First-principles data

monoclinic hafnium(IV) oxide in P2_1/c, No. 14, substitutional Au on the Hf site, total magnetization (μB): 0 for q = -1, 1 for q = -2; r²SCAN (remark: such values missed their lab check); E(q = -1, R_eq of q = -2) − E(q = -1, R_eq of q = -1) 1.18 eV; Huang–Rhys factor S for relaxation in charge state -1 from the geometry of charge state -2 26; effective phonon energy ħΩ in charge state -1, along the -1/-2 configuration coordinate 40 meV; E(q = -2, R_eq of q = -1) − E(q = -2, R_eq of q = -2) 1.23 eV; Huang–Rhys factor S for relaxation in charge state -2 from the geometry of charge state -1 29; effective phonon energy ħΩ in charge state -2, along the -1/-2 configuration coordinate 37 meV